Simulation summary

Within r2SCAN+rVV10, a surface C atom (bonded to 3 H, and to O of the adsorbate; 1.9 Å below the adsorbate-free surface's top heavy atom) beside reacted RuO4 (turned into CH3O4Ru (with CH3 from the slab, on Si)) on amorphous SiO2 with 2.1 OSiMe3 and 2.1 OH per nm² (coverage 0.69 per nm²) (remark: one small patch, and a learned potential made the glass; the surface is metastable, as it has a lower form; other products may be lower) is found to have a bond length C-H of 1.09 Å and a bond length C-O (to the adsorbate) of 1.42 Å.

Within r2SCAN+rVV10, a C atom (bonded to H, O and C, and to 2 Ru of the surface) of intact adsorbed butanal on adsorbate-free Ru(0001) (coverage 0.99 per nm²) is found to have a bond length C-H of 1.21 Å, a bond length C-O of 1.35 Å, a bond length C-C of 1.52 Å, a shortest bond length C-Ru (to the surface) of 2.16 Å, a longest bond length C-Ru (to the surface) of 2.26 Å and a height above the adsorbate-free surface's top heavy atom of 1.8 Å.